Calculated properties

Calculations on a Ga atom (bonded to 4 O; 3.09 Å from the defect) at an O vacancy with one H 2.6 Å away (charge -1; as H on metal; the missing O was bonded to 3 In; the metals nearest to the vacant site are In at 1.5 Å, In at 2.0 Å, In at 2.3 Å, Ga at 3.1 Å and Zn at 3.2 Å) in amorphous 2:3:1 indium-gallium-zinc oxide with LAK on r2SCAN geometries (remark: such values missed their lab check; a learned potential made the glass; metals trap two of the electrons, and in HSE06 such forms are almost never as stable as charge +1) yield a quadrupole coupling C_Q of ⁷¹Ga of -14.2 MHz. With RPBE//rev-vdW-DF2, we obtain for the reaction Al(CH3)2Cl* → Al(CH3)2* + Cl* on Al-terminated RuAl(100) precovered with 2.5 Me-amd per nm² (1.61 nm² cell, Me-amd: N,N'-dimethylacetamidinate) (remark: the saddle has no imaginary mode on a rigid slab; the layer rearranges into a higher form than its reference, and a lower one may exist; any barrier to entering the layer is left out) an energy of the transition state relative to the gas-phase reactant of 1.01 eV. Calculations on a Ga atom (bonded to 5 O at 1.90 to 1.96 Å) in amorphous gallium-zinc oxide (5:1 Ga:Zn) (sample 3, generated by quenching, no defect introduced) with DFT-r2SCAN (remark: such values missed their lab check; a learned potential made the glass) yield a quadrupole coupling C_Q of ⁷¹Ga of 19.0 MHz and a field-gradient asymmetry η of 0.05. With BEEF-vdW on rescaled rev-vdW-DF2 geometries, we obtain for an atomic O overlayer on the mixed Co–Si-terminated (100) facet of CoSi (5.1 O/nm²) (remark: the same calculation in rev-vdW-DF2 missed its lab check on pure metals; the clean slab may be magnetic) a mean adsorption energy per O atom (O taken from gaseous H2O minus H2, negative if exothermic) of -0.20 eV. With HSE06 on r2SCAN geometries, we obtain for a Ga atom (bonded to 4 O at 1.82 to 1.87 Å) in amorphous gallium-zinc oxide (2:1 Ga:Zn) (sample 7, generated by quenching, no defect introduced) (remark: such values missed their lab check; a learned potential made the glass) a quadrupole coupling C_Q of ⁷¹Ga of -15.1 MHz. With PBEsol ΔSCF on r2SCAN+rVV10 geometries, we obtain for a surface Al atom (bonded to 3 N and F; 1.8 Å below the adsorbate-free surface's top heavy atom) beside intact adsorbed InMe3 on AlN(0001), with three F for every four top Al atoms (coverage 1.00 per nm²) (remark: its lab check passed, but had no case like this; the slab has an unscreened polarization field; partly dissociated, with a bond stretched by over 18%; the slab's own field lowers the top's lines by roughly 0.55 eV against the substrate's; its calibration, in a metal, may not carry over; at best metastable, as a reacted form is lower; a bond of the surface opens) a core-level Al 2p3/2 binding energy (from the vacuum level of the adsorbate-free surface, calibrated to one measured line) of 80.71 eV. Calculations on the band of the Si-N stretch of NH2 bonded to Si (mixed with the motion of the slab's own bonds; the lower in wavenumber of 2 such; one mode per cell) at the reacting site after the step Ru(chd)(CO)3 → Ru(chd)(CO)2* + CO (chd = 1,3-cyclohexadiene) on β-Si3N4(0001) with 6.0 NH2 and 6.0 NH per nm² (1.5 nm² cell) with r2SCAN+rVV10 (remark: such values missed their lab check in r2SCAN+rVV10; the product may have lower forms) yield a harmonic wavenumber of 809 cm-1 and a harmonic wavenumber with D in place of H of 776 cm-1. With r2SCAN-D4//ωB97X-D3(BJ), we obtain for the protolysis MoOF4 + (CH3)2NNH2 → MoO(CH3N(CH3)NH)F3 + HF (gas phase) (remark: the same calculation in ωB97M-V missed its lab check on transition metals' reaction enthalpies) a reaction enthalpy at 298 K of -19.4 kJ/mol. Calculations on an In atom (bonded to 5 O; to 4 O without the defect; 2.72 Å from the defect) at interstitial H (charge +1; as a hydroxyl; nearest metals Zn at 2.5 Å, Ga at 2.5 Å, Zn at 2.5 Å, In at 2.7 Å and In at 2.7 Å) in amorphous 2:1:2 indium-gallium-zinc oxide with DFT-r2SCAN (remark: such values missed their lab check, which had only other elements; a learned potential made the glass; includes a lasting rearrangement of the glass) yield a quadrupole coupling C_Q of ¹¹⁵In of 234 MHz and a field-gradient asymmetry η of 0.80. Calculations on the etch step (*NH)SiF(CH3)2 + H2O(g) → *NH2 + SiF(CH3)2(OH)(g) (H2O breaking the last Si-N back bond) on hydroxylated (101) face of α-cristobalite (SiO2) bearing 4.9 Q³ silanols per nm² (1.63 nm² surface cell) with rev-vdW-DF2//r2SCAN+rVV10 (remark: not checked against measurements) yield an adsorption energy before reaction (negative if bound) of -0.52 eV, a reaction energy (from the separated reactants to the separated products) of -0.10 eV, a reaction energy (from the separated reactants to the adsorbed products, before desorption) of -0.68 eV and a desorption energy of the gaseous product of 0.58 eV. Calculations on atomic Sb on a single HfS2 sheet (1T polytype, isolated adatom) with transition-state theory on PBEsol (remark: the same calculation in r2SCAN+rVV10 missed its lab check on barriers; assumes that the spin changes freely along the path; the prefactor is assumed, and may be tenfold off) yield a rate per path of hopping in the easiest direction (25 °C) of 5.3e+06 s⁻¹, a rate per path of hopping in the easiest direction (100 °C) of 1.1e+08 s⁻¹, a rate per path of hopping in the easiest direction (250 °C) of 3.8e+09 s⁻¹ and a rate per path of hopping in the easiest direction (400 °C) of 2.9e+10 s⁻¹. With HSE06 on r2SCAN geometries, we obtain for a Ga atom (bonded to 4 O; 3.91 Å from the defect) at an O vacancy holding one H (charge -1; as H on metal; the missing O was bonded to 1 In, 2 Ga and 1 Zn; nearest metals Zn at 1.9 Å, Ga at 1.9 Å, In at 2.5 Å, Ga at 2.9 Å and Ga at 3.1 Å) in a-InGaZnO4 (remark: such values missed their lab check; a learned potential made the glass; it may ionize in a larger cell; metals trap two of the electrons, and in HSE06 such forms are almost never as stable as charge +1; includes a lasting rearrangement of the glass) a quadrupole coupling C_Q of ⁷¹Ga of 12.6 MHz. With r2SCAN ΔSCF on r2SCAN+rVV10 geometries, we obtain for a C atom (bonded to O and Co, and to O of the surface) of intact adsorbed dicobalt hexacarbonyl tert-butylacetylene on HfO2(-111) (monoclinic, clean surface) (coverage = 0.76/nm2) (remark: its lab check passed, but had no case like this; at best metastable, as a reacted form is lower; less sure, as electrons probably drifted into a level that the hole pulls down) a core-level C 1s binding energy (from the vacuum level of the adsorbate-free surface, calibrated to one measured line) of 292.28 eV. With transition-state theory with Eckart tunneling on r2SCAN-D4//ωB97X-D3(BJ), we obtain for the gas-phase silylation Pt(CH3)2(cod) + Si2Cl6 → Pt(SiCl3)(CH3)(cod) + SiCl3CH3 (cod: 1,5-cyclooctadiene) (remark: not checked against measurements; part of the path wasn't followed, so the barrier may be higher) a log10 of the rate constant in cm³ molecule⁻¹ s⁻¹ (100 °C, high-pressure limit) of -35.6, a log10 of the rate constant in cm³ molecule⁻¹ s⁻¹ (200 °C, high-pressure limit) of -31.6, a log10 of the rate constant in cm³ molecule⁻¹ s⁻¹ (300 °C, high-pressure limit) of -29.0 and a log10 of the rate constant in cm³ molecule⁻¹ s⁻¹ (400 °C, high-pressure limit) of -27.1. With r2SCAN+rVV10, we obtain for Be/Zr co-doped zinc-blende GaN (4.17% Be and 4.17% Zr, as fractions of cation sites) (fully relaxed, single Ga44Be2Zr2N48 SQS) a volume per cation site of 22.65 Å³. Calculations on a Zn atom (bonded to 4 O at 1.96 to 2.08 Å) in amorphous indium-zinc oxide (1:2 In:Zn) (sample 6, generated by quenching, no defect introduced) with HSE06 on r2SCAN geometries (remark: such values missed their lab check; a learned potential made the glass) yield a quadrupole coupling C_Q of ⁶⁷Zn of -19.3 MHz.